Simulation summary

Hf substituting for Y in YNiAl5 (space group P4/mmm) (1 in 4) was studied in PET-OMAD-S (machine-learned potential), where its ΔE_sub equals 0.3 eV. Within r2SCAN meta-GGA, the point defect Sr_Cd in zinc-blende cadmium telluride (space group F-43m, No. 216) (1/16 substitution) is found to have a ΔE_sub of -1.9 eV. Within AM05, the point defect Ru_Rh in PdRh2 (space group I4/mmm, No. 139) (1/18 substitution) (remark: doubtful: it includes the strain energy of another functional's geometry) is found to have a ΔE_sub of 0.0 eV. The point defect Cd_Cu (site 1 of 2) in Cu2SbTe3 (space group Cc, No. 9) (1/12 substitution) was studied in GGA-PBEsol, where its ΔE_sub equals -0.4 eV. Within r2SCAN+D3(BJ)-ATM, Ge substituting for In in MgLa3Pt2AuIn2 (space group Amm2) (1 in 8) (remark: doubtful: it includes the strain energy of another functional's geometry) is found to have a ΔE_sub of 0.1 eV. The point defect As_Bi (site 1 of 3) in Bi3SbSe3Te3 (space group Cm, No. 8) (1/12 substitution) was studied in DFT-LDA (remark: doubtful: it includes the strain energy of another functional's geometry), where its ΔE_sub equals 0.7 eV. The point defect Te_As (site 1 of 2) in As3Ga5Se3 (space group Pmm2, No. 25) (1/12 substitution) was studied in HSE06 hybrid DFT (remark: doubtful), where its ΔE_sub equals 1.5 eV. Within PET-MAD-S 1.6 (machine-learned potential), the point defect W_Hf in Hf2Si2TaZr (space group Fmm2, No. 42) (1/12 substitution) is found to have a ΔE_sub of 1.2 eV. Within PET-OMAD-S (machine-learned potential), the point defect Al_Pt in CuGa2PtY (space group P4/nmm, No. 129) (1/6 substitution) is found to have a ΔE_sub of 1.4 eV. Within SevenNet-l3i5 (machine-learned potential), the point defect Ni_Pd in Cu3Au-type Pd3Sn (1/24 substitution) is found to have a ΔE_sub of 0.5 eV. The point defect Fe_V (site 2 of 4) in Nb3V8Zr (space group P3m1, No. 156) (1/24 substitution) was studied in SevenNet-0 (machine-learned potential), where its ΔE_sub equals -0.7 eV. Tl substituting for Hg in Hg3AsS4Br (space group P63mc) (1 in 12) was studied in HSE06 hybrid DFT (remark: doubtful: it includes the strain energy of another functional's geometry), where its ΔE_sub equals 0.7 eV.